Computed values

With r2SCAN+rVV10, we obtain for the band of the C-H stretch of CH bonded to two C and Ta (one mode per cell) at the reacting site after the step RuCp2 → Ru(C5H5)* + C5H5* on clean Ta(110) surface (1.2 nm² surface cell) (remark: not checked against measurements; the product may have lower forms) an infrared intensity I⊥ (per cell, field perpendicular to the surface plane) of 0.0 km/mol.

With ωB97M-V//ωB97X-D3(BJ), we obtain for gaseous WH2(PH2)Cp a ground-state multiplicity of 1.

With LAK on r2SCAN geometries, we obtain for an O atom (bonded to 3 In and 1 Ga; 3.83 Å from the defect) at interstitial H (charge +1; as a hydroxyl; nearest metals In at 2.7 Å, In at 2.7 Å, In at 2.8 Å, In at 2.9 Å and In at 3.0 Å) in amorphous In-Ga-O with In:Ga = 3:1 (remark: such values missed their lab check; a learned potential made the glass; includes a lasting rearrangement of the glass; the sign means little, as η is near 1) a NQCC C_Q for ¹⁷O of -2.70 MHz.

With LAK ΔSCF on r2SCAN geometries, we obtain for an O atom (of a hydroxyl; neighbours Ga at 1.88 Å (which has 4 O), In at 2.22 Å (5 O); H at 0.978 Å; 0.98 Å from the defect) at interstitial H (charge +1; as a hydroxyl; nearest metals Ga at 2.3 Å, Zn at 2.5 Å, In at 2.6 Å, Ga at 3.0 Å and In at 3.2 Å) in a-InGaZnO (In:Ga:Zn = 2:3:1) (remark: a learned potential made the glass; without the cell's charged background, about 0.2 eV higher per unit of positive charge) an oxygen 1s core-level binding energy minus its mean value in the film without defects of 1.90 eV.

With DFT-r2SCAN, we obtain for Be diffusion along the coincidence interface of Rh(111) with Al-terminated α-Al2O3(0001) (3:1 coincidence cell, rotation angle 30°, Al2O3 strained by -2.2% and -2.2%) (remark: this method missed its lab check; an idealized interface; the cell's two interfaces act on each other across the thin layer) an energy of substitutional Be relative to the lowest-energy Be configuration there of 1.30 eV and an excess energy of interstitial or interstitialcy Be over the most favorable Be state there of 0.00 eV.

With DFT-r2SCAN, we obtain for vacancy-assisted gallium migration in hafnium(IV) carbide (Fm-3m, cubic) (Hf-site substitutional–vacancy pair, vacancy also on the Hf site) (remark: not checked against measurements; a lower resting form isn't counted; a lower path may be missing; activation energies built on it missed their lab check) a 3D migration barrier of 4.66 eV and a highest transition-state energy among the impurity hops, referenced to the ground-state impurity–vacancy complex of 2.27 eV.

Calculations on the WO2(OH)-NHWO2OH + H2O reaction (aq, W–N cleavage, cluster model of oxidized W nitride surface) (model with 3 extra explicit waters, bond hydrolysis in pure water) with ωB97M-V/C-PCM//B3LYP-D4 (remark: this method missed its lab check; the metal has fewer neighbors than in many solids, so may react far more easily than its film; the metal may hold too few waters; ωB97M-V's barriers on metals are below measured ones; forms with a further bridge, which can be much lower, were left out) yield an effective activation Gibbs energy at 25 °C (maximum rise above the lowest preceding minimum, reactants included) of 32.9 kJ/mol and a decadic logarithm of the Eyring–Polanyi rate per bond in s⁻¹ at 25 °C in neat water of 7.0.

Calculations on the aqueous oxidation of the Si-Si bond of SiH(OSiH3)2-SiH3 (a cluster model of silicon's native oxide) by H2O2 with NH3 (3 further explicit waters, etchant at 1 mol/L, its parts already together, multistep oxidation) with r2SCAN-D4/SMD//B3LYP-D4 (remark: this method missed its lab check) yield a relative Gibbs energy of the pre-reactive complex (25 °C, separated reactants as zero) of 34.1 kJ/mol, a ΔG(INT) vs. separated reactants (adduct, 25 °C) of 17.1 kJ/mol, a Gibbs free energy change from the separate reactants to transition state 2 (Si–O bond formation, Si–Si and O–O bond rupture, H transfer) at 25 °C of 14.5 kJ/mol and a free energy of the product complex with respect to the isolated reactants at 25 °C of -523.9 kJ/mol.

With HISS, we obtain for an extra oxygen atom in an interstitial position near the boundary between Al2O3 (amorphous) and MoS2 (monolayer) (0.4 Å into the monolayer MoS2 from interface 1, bonded to 1 S at charge 0, bonded to 2 Al + 1 H at charge -2) (remark: one site in one model; a metastable level in HSE06; the defect moves or rebonds away from this site; its depth differs with its charge; the same calculation in HSE06 missed its lab check) a defect level (-1/-2) above the valence band edge of monolayer MoS2 of 1.37 eV.

Calculations on the complex formed by vanadium incorporated on the silicon sublattice and the carbon vacancy in 4H-carborundum (P63mc, hexagonal) (h site of C, k site of Si, net magnetization 1 μB in the +2 charge state and 2 μB in the +1 charge state, +1 charge state in a metastable structure) with r2SCAN + one-dimensional multiphonon theory with HSE06 coupling (remark: such values missed their lab check badly, and real capture can be far faster) yield a direct multiphonon-emission cross section for valence-band hole capture at room temperature, q = +1 of 4.2e-18 cm².

With rev-vdW-DF2, we obtain for solid Co(hfac)2(H2O)2 (molecular crystal, sp. gr. C2/c, Z(primitive) = 2) (remark: this method missed its lab check on differences between like compounds; melting and decomposition are ignored; this method overstates metal-organics' vapor pressures, on average over tenfold; the crystal has an imaginary mode; a very soft mode may overstate the entropy and pressure; this functional's sublimation energies depend on the pseudopotentials) a log10 of the vapor pressure in Pa at 25 °C of -6.8, a log10 of the vapor pressure in Pa at 125 °C of 0.2, a log10 of the vapor pressure in Pa at 175 °C of 2.4, a log10 of the vapor pressure in Pa at 225 °C of 4.3 and a T_subl at p_sat = 1 Torr of 440 K.

Calculations on a Ga atom (bonded to 4 O; 3.72 Å from the defect) at an O vacancy (charge 0; the missing O was bonded to 2 In and 1 Ga; nearest metals Ga at 1.4 Å, In at 2.1 Å, In at 2.5 Å, Ga at 2.9 Å and Ga at 3.3 Å) in amorphous In-Ga-O with In:Ga = 1:2 with HSE06 on r2SCAN geometries (remark: such values missed their lab check; a learned potential made the glass) yield a ⁷¹Ga QCC (C_Q) of 10.4 MHz.